Computed values

fcc Al(111) after random deposition of 8.1 N atoms per nm² and a subsequent anneal (average of 2 samples, 111 Å² surface supercell) was studied in r²SCAN (remark: not checked against measurements), where its k∥-conserving fraction of electron reflection equals 0.26 and its proportion of electrons scattered into another band on reflection equals 0.10. Within r²SCAN, fcc Cu(100) roughened by a compact island of about half a monolayer of its own atoms (102 Å² surface cell) (remark: not checked against measurements) is found to have a k∥-conserving fraction of electron reflection of 0.30 and a proportion of electrons scattered into another band on reflection of 0.00.